Simulation summary

Crystal, Method, Remark, Result
Co/Os(0001) (single adatom), transition-state theory on PBEsol with r2SCAN+rVV10's prefactor, the same calculation in r2SCAN+rVV10 missed its lab check on barriers, rate per path of hopping in the easiest direction (25 °C) 740000 s⁻¹; rate per path of hopping in the easiest direction (100 °C) 1.6e+07 s⁻¹; rate per path of hopping in the easiest direction (250 °C) 5.2e+08 s⁻¹; rate per path of hopping in the easiest direction (400 °C) 3.6e+09 s⁻¹
one Cu atom adsorbed on the Rh(111) slab with an applied equibiaxial tensile strain of 1.5%, transition-state theory on RPBE with PBEsol's prefactor, not checked against measurements, rate per path of hopping in the easiest direction (25 °C) 3.6e+10 s⁻¹; rate per path of hopping in the easiest direction (100 °C) 8.1e+10 s⁻¹
single Ni atom adsorbed on Si(111) with a monolayer of H (one atop each top-layer Si atom), transition-state theory on rev-vdW-DF2, "the same calculation in r2SCAN+rVV10 missed its lab check on barriers; the adatom is metastable, as it's lower once it enters or rearranges the surface; it lies within the top layers, so is no ordinary adatom; the prefactor is assumed, and may be tenfold off", rate per path of hopping in the easiest direction (25 °C) 9.3e+10 s⁻¹; rate per path of hopping in the easiest direction (100 °C) 2.7e+11 s⁻¹
a single Si adatom on bare GaN(10-10), transition-state theory on PBEsol with r2SCAN+rVV10's prefactor, "the same calculation in r2SCAN+rVV10 missed its lab check on barriers; the adatom is metastable, as it's lower once it enters or rearranges the surface; the prefactor is assumed, and may be tenfold off", rate per path of hopping in the easiest direction (25 °C) 3.7e+07 s⁻¹; rate per path of hopping in the easiest direction (100 °C) 3.6e+08 s⁻¹; rate per path of hopping in the easiest direction (250 °C) 4.9e+09 s⁻¹; rate per path of hopping in the easiest direction (400 °C) 2.1e+10 s⁻¹
a single Zn adatom on bare monoclinic ZrO2(-111), transition-state theory on r2SCAN+rVV10, this method missed its lab check on barriers, rate per path of hopping in the easiest direction (25 °C) 6.6e+08 s⁻¹; rate per path of hopping in the easiest direction (100 °C) 5.2e+09 s⁻¹; rate per path of hopping in the easiest direction (250 °C) 5.4e+10 s⁻¹; rate per path of hopping in the easiest direction (400 °C) 2e+11 s⁻¹
W/Ir(111) (single adatom), transition-state theory on r2SCAN+rVV10, this method missed its lab check on barriers, rate per path of hopping in the easiest direction (25 °C) 15 s⁻¹; rate per path of hopping in the easiest direction (100 °C) 2900 s⁻¹; rate per path of hopping in the easiest direction (250 °C) 1.1e+06 s⁻¹; rate per path of hopping in the easiest direction (400 °C) 3e+07 s⁻¹
single Ru adatom on W(110) with 0.25 ML Ti substituted into the top layer, transition-state theory on RPBE with r2SCAN+rVV10's prefactor, not checked against measurements; the added element's arrangement is assumed, rate per path of hopping in the easiest direction (25 °C) 8.2e-07 s⁻¹; rate per path of hopping in the easiest direction (100 °C) 0.0042 s⁻¹; rate per path of hopping in the easiest direction (250 °C) 70 s⁻¹; rate per path of hopping in the easiest direction (400 °C) 15000 s⁻¹
a single Mo adatom on Ta(110) with Pb in a quarter of its top layer, transition-state theory on PBEsol with r2SCAN+rVV10's prefactor, "not checked against measurements; the adatom is metastable, as it's lower once it enters or rearranges the surface; the added element's arrangement is assumed", rate per path of hopping in the easiest direction (25 °C) 7.3e-12 s⁻¹; rate per path of hopping in the easiest direction (100 °C) 4.2e-07 s⁻¹; rate per path of hopping in the easiest direction (250 °C) 0.11 s⁻¹; rate per path of hopping in the easiest direction (400 °C) 110 s⁻¹
single Mo adatom on Mo(110) with 25% of the surface-layer atoms replaced by Ru, transition-state theory on r2SCAN+rVV10, not checked against measurements; the added element's arrangement is assumed, rate per path of hopping in the easiest direction (25 °C) 0.00078 s⁻¹; rate per path of hopping in the easiest direction (100 °C) 1.0 s⁻¹; rate per path of hopping in the easiest direction (250 °C) 3700 s⁻¹; rate per path of hopping in the easiest direction (400 °C) 340000 s⁻¹
single Ru adatom on monolayer MoS2 under 1.5% of biaxial tension, transition-state theory on r2SCAN+rVV10, this method missed its lab check on barriers, rate per path of hopping in the easiest direction (25 °C) 0.054 s⁻¹; rate per path of hopping in the easiest direction (100 °C) 35 s⁻¹; rate per path of hopping in the easiest direction (250 °C) 57000 s⁻¹; rate per path of hopping in the easiest direction (400 °C) 3.5e+06 s⁻¹
a single Co adatom on one layer of pseudomorphic Ni on Ru(0001), transition-state theory on RPBE with PBEsol's prefactor, not checked against measurements; it's partly embedded in the top layer; the added element's arrangement is assumed, rate per path of hopping in the easiest direction (25 °C) 1.4e+10 s⁻¹; rate per path of hopping in the easiest direction (100 °C) 4.6e+10 s⁻¹; rate per path of hopping in the easiest direction (250 °C) 1.7e+11 s⁻¹
Co/Ag(111) (single adatom), transition-state theory on r2SCAN+rVV10, "this method missed its lab check on barriers; only a scale, as the barrier is under 3 kT", rate per path of hopping in the easiest direction (25 °C) 2.3e+11 s⁻¹; rate per path of hopping in the easiest direction (100 °C) 3.6e+11 s⁻¹; rate per path of hopping in the easiest direction (250 °C) 6e+11 s⁻¹; rate per path of hopping in the easiest direction (400 °C) 7.9e+11 s⁻¹
a single Cu adatom on Co(0001) with Mo in a quarter of its top layer, transition-state theory on r2SCAN+rVV10 with RPBE's prefactor, not checked against measurements; the added element's arrangement is assumed, rate per path of hopping in the easiest direction (25 °C) 2.1e+06 s⁻¹; rate per path of hopping in the easiest direction (100 °C) 3.2e+07 s⁻¹; rate per path of hopping in the easiest direction (250 °C) 7.4e+08 s⁻¹; rate per path of hopping in the easiest direction (400 °C) 4.2e+09 s⁻¹
a single Pt adatom on monolayer WSe2, transition-state theory on PBEsol with r2SCAN+rVV10's prefactor, the same calculation in r2SCAN+rVV10 missed its lab check on barriers, rate per path of hopping in the easiest direction (25 °C) 150 s⁻¹; rate per path of hopping in the easiest direction (100 °C) 21000 s⁻¹; rate per path of hopping in the easiest direction (250 °C) 5.6e+06 s⁻¹; rate per path of hopping in the easiest direction (400 °C) 1.2e+08 s⁻¹
"a single Ti adatom on TiN(111), with a full layer of O in the places of the next N", transition-state theory on RPBE with r2SCAN+rVV10's prefactor, the same calculation in r2SCAN+rVV10 missed its lab check on barriers; an idealized termination, rate per path of hopping in the easiest direction (25 °C) 6e-09 s⁻¹; rate per path of hopping in the easiest direction (100 °C) 0.00011 s⁻¹; rate per path of hopping in the easiest direction (250 °C) 8.1 s⁻¹; rate per path of hopping in the easiest direction (400 °C) 4100 s⁻¹
"lone In ad-atom directly on InP(110), with no layer in between", transition-state theory on r2SCAN+rVV10, this method missed its lab check on barriers, rate per path of hopping in the easiest direction (25 °C) 8.4e+08 s⁻¹; rate per path of hopping in the easiest direction (100 °C) 3.7e+09 s⁻¹; rate per path of hopping in the easiest direction (250 °C) 2e+10 s⁻¹; rate per path of hopping in the easiest direction (400 °C) 5.1e+10 s⁻¹
single W adatom on a WS2 monolayer, transition-state theory on rev-vdW-DF2 with r2SCAN+rVV10's prefactor, "the same calculation in r2SCAN+rVV10 missed its lab check on barriers; the adatom is metastable, as it's lower once it enters or rearranges the surface", rate per path of hopping in the easiest direction (25 °C) 150000 s⁻¹; rate per path of hopping in the easiest direction (100 °C) 4.9e+06 s⁻¹; rate per path of hopping in the easiest direction (250 °C) 2.6e+08 s⁻¹; rate per path of hopping in the easiest direction (400 °C) 2.4e+09 s⁻¹
single Cu adatom on Cu(111) with 25% of the surface-layer atoms replaced by Mg, transition-state theory on PBEsol with r2SCAN+rVV10's prefactor, not checked against measurements; the added element's arrangement is assumed, rate per path of hopping in the easiest direction (25 °C) 40 s⁻¹; rate per path of hopping in the easiest direction (100 °C) 7000 s⁻¹; rate per path of hopping in the easiest direction (250 °C) 2.5e+06 s⁻¹; rate per path of hopping in the easiest direction (400 °C) 6.6e+07 s⁻¹
a single W adatom on Pt(111), transition-state theory on r2SCAN+rVV10, this method missed its lab check on barriers; the program warned about an electronic state, rate per path of hopping in the easiest direction (25 °C) 370000 s⁻¹; rate per path of hopping in the easiest direction (100 °C) 9.7e+06 s⁻¹; rate per path of hopping in the easiest direction (250 °C) 4.1e+08 s⁻¹; rate per path of hopping in the easiest direction (400 °C) 3.2e+09 s⁻¹
Mo/Hf(0001) (single adatom), transition-state theory on r2SCAN+rVV10 with PBEsol's prefactor, "this method missed its lab check on barriers; functionals disagree on its spin; the slab's magnetism may be an artefact; only a scale, as the barrier is under 3 kT", rate per path of hopping in the easiest direction (25 °C) 1.5e+11 s⁻¹; rate per path of hopping in the easiest direction (100 °C) 2.5e+11 s⁻¹; rate per path of hopping in the easiest direction (250 °C) 4.6e+11 s⁻¹; rate per path of hopping in the easiest direction (400 °C) 6.5e+11 s⁻¹
Co/Pd(100) (single adatom), transition-state theory on RPBE with PBEsol's prefactor, the same calculation in r2SCAN+rVV10 missed its lab check on barriers; the slab's magnetism may be an artefact, rate per path of hopping in the easiest direction (25 °C) 0.00099 s⁻¹; rate per path of hopping in the easiest direction (100 °C) 1.4 s⁻¹; rate per path of hopping in the easiest direction (250 °C) 5200 s⁻¹; rate per path of hopping in the easiest direction (400 °C) 500000 s⁻¹
Ru/1T-HfS2 monolayer (single adatom), transition-state theory on rev-vdW-DF2 with r2SCAN+rVV10's prefactor, the same calculation in r2SCAN+rVV10 missed its lab check on barriers, rate per path of hopping in the easiest direction (25 °C) 5.8e-11 s⁻¹; rate per path of hopping in the easiest direction (100 °C) 2.3e-06 s⁻¹; rate per path of hopping in the easiest direction (250 °C) 0.40 s⁻¹; rate per path of hopping in the easiest direction (400 °C) 320 s⁻¹
a single Ti adatom on Al(111), transition-state theory on r2SCAN+rVV10, "this method missed its lab check on barriers; only a scale, as the barrier is under 3 kT", rate per path of hopping in the easiest direction (400 °C) 2.8e+11 s⁻¹
one Ti adatom on pristine θ-TaN(0001) with Ta termination, transition-state theory on r2SCAN+rVV10 with rev-vdW-DF2's prefactor, this method missed its lab check on barriers; the program warned about an electronic state; the slab's magnetism may be an artefact, rate per path of hopping in the easiest direction (25 °C) 1e+09 s⁻¹; rate per path of hopping in the easiest direction (100 °C) 4.9e+09 s⁻¹; rate per path of hopping in the easiest direction (250 °C) 3e+10 s⁻¹; rate per path of hopping in the easiest direction (400 °C) 8e+10 s⁻¹